Computed values

Ga4As3P (P-43m, No. 215), gap: own, wavelength: 589, thickness: 500
functional: PBE with spin-orbit coupling
computed excess of the least direct gap over the band gap with spin-orbit coupling: 0.00 eV
computed height of the onset of absorption above the band gap with spin-orbit coupling: 0.09 eV
spread of the onset of absorption between polarisations with spin-orbit coupling: 0.00 eV
absorption coefficient at 589 nm with spin-orbit coupling: 5.37 per μm
limiting solar efficiency of a film 500 nm thick with spin-orbit coupling: 29.5 %
refractive index at 589 nm with spin-orbit coupling: 3.98